DFT results

| Crystal | Space group | System | Functional | Remark | Result |
|---|---|---|---|---|---|
| AlHfC2 | P4/mmm, no. 123 | neutral Al-on-Hf antisite defect, 32-atom host supercell, chemical potentials taken from the elemental phases | r2SCAN+SOC | - | energy of formation 2.76 eV |
| C15 Cr2Nb | - | Nb-site In, sublattice concentration 1/8 | GAM | - | substitution energy E_sub 0.81 eV |
| Mo3Se4 | R-3, no. 148 | Mo-site Cd, sublattice concentration 1/12 | DFT-LDA | - | computed gap between the highest occupied and lowest unoccupied levels 0.000 eV |
| Ag12InSn3 | P4/mmm | neutral Ag vacancy (site 2 of 5), 32-atom cell, from the pure elements | DFT (PBEsol) | doubtful | energy of formation 0.67 eV |
| Sn4In2PdSr2 | I4/mmm, no. 139 | (101) slab, 17.0 Å thick film | hybrid DFT (HSE06) | - | computed band gap 0.00 eV |
| Rb2CuAuI4Br2 | Fmmm | - | hybrid DFT (HSE06) | - | mean nearest-neighbour distance of Br 2.459 Å |
| PtRh2V | Ama2, no. 40 | neutral Rh vacancy (next to 4 Pt, 4 Rh and 4 V), 32-atom supercell | DFT (r2SCAN) | - | mean outward displacement of first-shell atoms from the defect site -0.040 Å; maximum atomic displacement in the host lattice 0.079 Å |
| Ag2Y3Si4 | C2/m, no. 12 | - | DFT (PBEsol) | - | mean density of states in a window of roughly ±0.4 eV centred on EF 0.378 states/eV per atom |
| Bi3Sr2 | C2/m, no. 12 | Bi-site Sn (9-fold site), sublattice concentration 1/15 | DFT (r2SCAN) | - | lattice parameter a 9.155 Å; length of lattice vector b 9.680 Å; c-axis lattice parameter 4.623 Å; avg. dopant–NN distance (9 neighbors) 3.398 Å; volume change per atom -0.418 % |
| Bi2HgCaBa | Cmc21, no. 36 | (110) slab, 9.4 Å thick film | hybrid DFT (HSE06) | - | electron affinity 3.27 eV |
| Al4CuPt3Ca2 | P-4m2, no. 115 | neutral Al-on-Pt antisite defect (4-fold site), 30-atom host supercell, chemical potentials taken from the elemental phases | MACE-MPA-0 (machine-learned potential) | - | energy of formation 1.85 eV |
| In2ZnPdIr2Ti3 | Amm2, no. 38 | - | MS-PBEl | - | formation energy -0.58 eV atom⁻¹ |
| CoSmSb2 | P4/nmm, no. 129 | (100) slab, 8.6 Å thick film | DFT (PBEsol) | - | nearest-neighbor distance averaged over all atoms 2.675 Å; slab thickness between the outermost nuclei 6.655 Å; shortest interatomic distance d_min 2.411 Å |
| InHBr | C2/m, no. 12 | (001) slab, 17.9 Å thick film | DFT (PBEsol) | - | surface energy σ 0.10 J/m^2 |
| Sr3SeTe2 | Immm | (010) surface, 13.0 Å film | DFT (r2SCAN) | - | surface energy σ 0.34 J/m^2 |
| WMo3S4Te4 | P-6m2 | neutral S-on-Te antisite (site 2 of 2), 48-atom cell | hybrid DFT (HSE06) | - | computed gap between the highest occupied and lowest unoccupied levels 0.000 eV |